SnCdBr6 in R-3
functional: HSE
bulk modulus B0: 20 GPa

La2GaFeO6 in R-3
functional: LAK
remark: not the ground state
computed E_gap: 1.75 eV

InGa2AlSb4 in R3m
functional: r²SCAN
volume per atom: 30.6 Å3/atom

Cs3Br2Cl in Cmcm
functional: r²SCAN+D3(BJ)
remark: doubtful: it includes the strain energy of another functional's geometry
formation enthalpy: -2.20 eV/atom